First-principles data

Task: estimate the HSE06-D3(BJ)//r2SCAN+rVV10 result for the reaction Ni(CO)4 → Ni(CO)3* + CO (neutral ligand's displacement) on α-cristobalite SiO2(101) with 4.9 single Si-OH groups per nm² (cell cross-section 1.63 nm² parallel to the surface) (remark: not checked against measurements).
Answer: adsorption energy before reaction (negative if bound) -0.52 eV, reaction energy with both reactants and products at infinite separation 0.68 eV, best-site reaction energy including product desorption, from separated reactants to separated products (best of the sites found) 0.53 eV, energy change from separated reactants to products still adsorbed on the surface 0.50 eV and desorption energy E_des (gaseous product) 0.18 eV